First-principles data

At the PBEsol level, the (100) face of La3Sc (Imm2) (9.0 Å thin film) shows an avg. NN distance rNN of 3.373 Å, a film thickness measured between the outermost atomic centers of 7.234 Å and a minimum atomic pair distance r_min of 3.285 Å.

At the PBE level, the (001) surface of tetragonal WSi2 (I4/mmm) (7.9 Å film) shows an avg. NN distance rNN of 2.564 Å, a film thickness measured between the outermost atomic centers of 6.403 Å and a minimum atomic pair distance r_min of 2.564 Å.

According to PBEsol, the (100) face of NaCuSe (P4/nmm) (6.0 Å thin film) has an avg. NN distance rNN of 2.530 Å, a film thickness measured between the outermost atomic centers of 4.507 Å and a minimum atomic pair distance r_min of 2.368 Å.

According to PBE, the (100) face of Pb2Si3C5 (C2) (3.7 Å thin film) has an avg. NN distance rNN of 1.872 Å, a film thickness measured between the outermost atomic centers of 3.053 Å and a minimum atomic pair distance r_min of 1.646 Å.

At the LDA level, the (100) face of TaRe (Cmmm) (6.3 Å thin film) shows an avg. NN distance rNN of 2.562 Å, a film thickness measured between the outermost atomic centers of 4.679 Å and a minimum atomic pair distance r_min of 2.541 Å.

According to PBEsol, the (110) face of L10 NiFe (P4/mmm) (8.7 Å thin film) has an avg. NN distance rNN of 2.439 Å, a film thickness measured between the outermost atomic centers of 6.966 Å and a minimum atomic pair distance r_min of 2.422 Å.

According to PBEsol, the (110) face of Ru2ZnSi (P4/mmm) (4.1 Å thin film) has an avg. NN distance rNN of 2.489 Å, a film thickness measured between the outermost atomic centers of 2.217 Å and a minimum atomic pair distance r_min of 2.444 Å.

According to PBE, the (11-20) face of ordered Mg0.25Zn0.75O (P3m1) (6.6 Å thin film) has an avg. NN distance rNN of 1.922 Å, a film thickness measured between the outermost atomic centers of 4.978 Å and a minimum atomic pair distance r_min of 1.871 Å.